Computed values

Compound & Space group & System & Functional & Result \\
\hline
tetragonal ordered MgIn₄.₅Ga₀.₅ & P4/mmm & - & v2-sregTM & density of states within about 0.4 eV of the Fermi level 0.420 states/eV per atom \\
rhombohedral CrAuTe₂ & R-3m & (11-20) surface plane, 3.9 Å thin film & PBEsol+SOC & density of states within about 0.2 eV of the Fermi level 0.428 states/eV per atom; largest spin moment on one atom 3.177 μB; largest orbital moment on one atom, in size 0.016 μB \\
hexagonal GaHf₂N & P6₃/mmc & (10-10) surface plane, 8.3 Å thin film & r2SCAN+SOC & density of states within about 0.2 eV of the Fermi level 0.478 states/eV per atom \\
rhombohedral H₃OBr & R3m & nanosheet, 2 ML & HSE06+D3 & cleavage energy 0.17 J/m2 \\